DFT results

[rev-vdW-DF2//r²SCAN+rVV10] (100) surface of LiF, ligand transfer F* + SiCl3(CH3) → Cl* + SiFCl2(CH3), which hands Cl to a top Li atom (originally bonded to 5 F), 1.18 nm² cell (remark: r2SCAN+rVV10 missed its lab check on barriers; a lower path may exist; the product has a lower form): overall activation barrier including product desorption (maximum energy increase from any state to a subsequent one) = 1.65 eV
[r²SCAN+rVV10 on rescaled rev-vdW-DF2 geometries] outward N diffusion at Al3Ta(110) (Al-terminated), the most weakly bound atom of an adsorbed layer of 4.3 N atoms/nm² (3 per cell), with the others left on the surface, from its most stable site 2.15 to 5 Å deep to that up to 2.15 Å deep (remark: not checked against measurements): overall energy barrier without zero-point correction = 0.80 eV
[RPBE//r²SCAN+rVV10] hydroxylated (0001) surface of α-Al2O3 with a bridging OH density of 15.3 nm⁻², reaction O-H* + O-HfCl3* → (O)2HfCl2* + HCl (later ligand exchange; following O-H* + HfCl4 → O-HfCl3* + HCl; the grafted Hf is bonded to one O and two OH of the surface), 1.37 nm² cell (remark: r2SCAN+rVV10 missed its lab check on barriers; a lower path may exist; the path ends above the lowest product, and the step's own rise may be far lower): effective energy barrier including the desorption step (largest climb from any state to any later state) = 1.67 eV
[r²SCAN+rVV10 on rescaled rev-vdW-DF2 geometries] inward diffusion of H at the Ru(10-10) surface, the most weakly bound atom of an adsorbed layer of 10.1 H atoms/nm² (7 per cell), with the others left on the surface, from its most stable site on the surface to that up to 2.15 Å deep (remark: not checked against measurements): overall energy barrier without zero-point correction = 1.06 eV
[rev-vdW-DF2//r²SCAN+rVV10] fluorinated rutile SnO2(110) (9.3 F/nm²), ligand transfer F* + AlCl2(CH3) → Cl* + AlFCl(CH3), which hands Cl to a top Sn atom (originally bonded to 5 O and 1 F), 1.29 nm² cell (remark: r2SCAN+rVV10 missed its lab check on barriers; a lower path may exist; sensitive to the slab's thickness; the product has a lower form): overall activation barrier including product desorption (maximum energy increase from any state to a subsequent one) = 2.67 eV
[rev-vdW-DF2] inward diffusion of F at the Mo(100) surface, 1.3 F atoms/nm², from its most stable site on the surface to that up to 2.15 Å deep (remark: not checked against measurements): overall energy barrier without zero-point correction = 5.56 eV, ZPE(TS) − ZPE(IS) = 0.02 eV, frequency factor at 300 °C = 1.4e+12 s⁻¹
[RPBE//r²SCAN+rVV10] m-ZrO2(001) surface hydroxylated with 7.5 bridge-bonded OH per nm², reaction O-Hf(NMe2)3* + H2O → O-Hf(NMe2)2(OH)* + HNMe2 (co-reactant's ligand exchange; following O-H* + Hf(NMe2)4 → O-Hf(NMe2)3* + HNMe2; the grafted Hf is bonded to two O and one OH of the surface), 1.07 nm² cell (remark: r2SCAN+rVV10 missed its lab check on barriers; the path ends above the lowest product, and the step's own rise may be far lower): effective energy barrier including the desorption step (largest climb from any state to any later state) = 0.34 eV
[r²SCAN+rVV10] bare β-Si3N4(0001), etch step *Si + *NH2 + HBr(g) → *Si-Br + NH3(g) (HBr turning NH2 into NH3; once the site has reacted with 2 HBr), 1.50 nm² cell (remark: not checked against measurements; a higher saddle may lie on the way; a ligand bridges two atoms, which the equation doesn't show; includes a rearrangement after desorption; the surface is metastable, as it has a lower form): overall E_a (max. rise from any state to a later one, incl. desorption) = 2.08 eV
[r²SCAN+rVV10] (100) surface of HfF4, ligand transfer F* + CCl4 → Cl* + CFCl3, which hands Cl to a top Hf atom (originally bonded to 6 F), 1.52 nm² cell (remark: this method missed its lab check on barriers; a more strongly bound state lies off this path): overall activation barrier including product desorption (maximum energy increase from any state to a subsequent one) = 0.46 eV
[r²SCAN+rVV10 on rescaled rev-vdW-DF2 geometries] outward diffusion of N at the stepped Ir(211) surface, the most weakly bound atom of an adsorbed layer of 5.5 N atoms/nm² (4 per cell), with the others left on the surface, from its most stable site up to 2.15 Å deep to that on the surface (remark: not checked against measurements): overall energy barrier without zero-point correction = 0.40 eV
[rev-vdW-DF2] F diffusion toward the bulk at the Si-terminated ZrSi2(021) surface, axes c < a < b, the most weakly bound atom of an adsorbed layer of 4.9 F atoms/nm² (3 per cell), with the others left on the surface, from its most stable site on the surface to that up to 2.58 Å deep (remark: not checked against measurements; the saddle leads to a state with another adatom moved): overall energy barrier without zero-point correction = 3.49 eV, ZPE(TS) − ZPE(IS) = 0 eV, frequency factor at 300 °C = 1.3e+12 s⁻¹
[ωB97M-V//r²SCAN+rVV10] β-ZrF4 (100) facet, ligand transfer F* + TiBr4 → Br* + TiFBr3, which hands Br to a top Zr atom (originally bonded to 6 F), 1.54 nm² cell (remark: r2SCAN+rVV10 missed its lab check on barriers; a higher saddle may lie on the way; a more strongly bound state lies off this path; the saddle may be that of another motion): overall activation barrier including product desorption (maximum energy increase from any state to a subsequent one) = 0.94 eV